DFT results

Within optPBE-vdW, tetragonal CaPt₂SiGe [I4mm] is found to have a cell volume per atom of 18.8 Å^3/atom.